Computed values

We ran r2SCAN meta-GGA on interstitial O in amorphous In-Ga-Zn oxide (In:Ga:Zn = 2:3:1) (at a site where it rests at charge 0 as a peroxide ion, with O bonded to Ga at 2.11 Å, In at 2.20 Å, In at 2.54 Å, and O bonded to Ga at 2.16 Å, In at 2.17 Å, In at 2.48 Å, Fermi level at the conduction band minimum, against ½O2) (remark: a learned potential made the glass; not checked against measurements, and a related check on crystals missed; one site in one model; includes a lasting rearrangement of the glass) and found that its formation energy of the defect in the -2 charge state is -1.36 eV.
We ran HSE06 hybrid DFT on a nitrogen interstitial defect in baddeleyite-type hafnia (charge 0, spin 1/2, about C1 symmetry, nucleus: N with 1 O at 1.39 Å and 3 Hf at 2.19 to 2.77 Å, part of the defect and with the most spin) and found that its isotropic ¹⁴N hfcc is 25.2 MHz, its dipolar hyperfine coupling T of ¹⁴N (A∥ = A_iso + 2T) is 38.2 MHz, its quadrupolar coupling constant CQ for nitrogen-14 is -6.25 MHz, its asymmetry of the EFG tensor is 0.66, its spin-up minus spin-down electron count in the atom's Voronoi cell is 0.711 electrons and its atomic s spin population ρs (PAW sphere) is 0.018 electrons.